[HSE06+D3] In2Se5 in Cc: average volume per atom = 29 Å³/atom
[v2-sregTM] Cu5Ge in Cmmm, Ge_{Cu}^{0} defect (site 1 of 3), periodic cell with 36 atoms: mean density of states in a window of roughly ±0.4 eV centred on EF = 0.291 states/eV per atom
[r2SCAN meta-GGA] Mg3Pt2Au in P4/mmm, Mg_{Au}^{0} defect, 54-atom host supercell, chemical potentials taken from the elemental phases: E_f = 0.8 eV
[HSE06 hybrid DFT] Zr3O in P6_322, Pb_{Zr} defect, 1 of 18 replaced: ΔE_sub = 1.1 eV